Simulation summary

crystal, symmetry, method, calculated electronic band gap [eV]
Be2As2O7, C2/c, r²SCAN, 4.58